Simulation summary

* Sn2Si2CGe3 [Cmm2], neutral C vacancy (next to 4 Sn), 32-atom cell: GGA-PBEsol mean density of states in a window of roughly ±0.4 eV centred on E_F 0.193 states/eV per atom
* LaSmN2 [P4/mmm]: GGA-PBEsol mean density of states in a window of roughly ±0.4 eV centred on E_F 2.044 states/eV per atom, spin polarisation in the vicinity of the Fermi level 91.87 %, largest single-site spin moment (m_max) 5.131 μB, mixing energy relative to SmN and LaN in the Fm-3m structure 59.13 meV atom⁻¹
* Ni [Fm-3m], Ta substituting for Ni, 1 in 27: r2SCAN meta-GGA (remark: doubtful) ΔE_sub -0.67 eV
* hexagonal CaCu2Zn3 [P6/mmm]: r2SCAN meta-GGA mean density of states in a window of roughly ±0.4 eV centred on E_F 0.417 states/eV per atom
* NaAgCdSe2 [P3m1], (11-20) surface, 4.3 Å film: GGA-PBEsol surface energy σ 0.35 J m-2
* tetragonal Ca2Ir4ZnP3 [P-4m2], neutral Ca(i), cell size N_atoms = 30: HISS mean density of states in a window of roughly ±0.4 eV centred on E_F 0.219 states/eV per atom
* tetragonal ordered W0.8Mo0.2 [I4/m]: rev-vdW-DF2 mean density of states in a window of roughly ±0.4 eV centred on E_F 0.528 states/eV per atom
* tetragonal LaVO4(100) surface [P4/nbm], 5.7 Å thick film: r2SCAN+rVV10 electron affinity (EA) 3.66 eV
* Pb2Sn4SSe5 [P1], Bi substituting for Se (site 3 of 5), 1 in 10: GGA-PBEsol a-axis lattice constant 4.230 Å, unit-cell edge length b 7.295 Å, c-axis length 11.24 Å, mean distance between the dopant and its 6 nearest neighbours 3.072 Å, relative variation of the volume per atom 1.177 %
* rhombohedral BaCo2P2O8 [R-3], neutral P(Co), cell size N_atoms = 52: HSE12s (remark: doubtful: the cells may differ in a second way, such as a distortion that only some of them made, so their differences needn't come from the stated change) calculated largest energy gap near the Fermi level 2.450 eV
* monoclinic Au2Cu8Ge(100) surface [C2/m], 12.6 Å thick film: MS-B86bl (remark: doubtful: it includes the strain energy of another functional's geometry) surface energy σ 1.12 J m-2
* hexagonal Y3RuGa3Ge2(10-10) surface [P-62m], 6.0 Å thick film: MS-PBEl calculated band gap 0.00 eV
* monoclinic CoCu3(010) surface [C2/m], 6.1 Å thick film: HSE06 hybrid DFT magnetization M 0.49 μB per atom
* RbO4Br [Pnma], neutral H interstitial, 48-atom cell: HSE06 hybrid DFT calculated largest energy gap near the Fermi level 2.808 eV, calculated HOMO-LUMO gap 2.808 eV, net magnetic moment of the simulation cell (spin only) 1 μB, largest single-site spin moment (m_max) 0.314 μB
* MgMoN2 [P63/mmc], Cr substituting for Mg, 1 in 8: LDA (VWN) calculated HOMO-LUMO gap 0.000 eV
* orthorhombic Ba2SrRuO5 [Immm]: SevenNet-0 (machine-learned potential) cell volume per atom 16.6 A^3/atom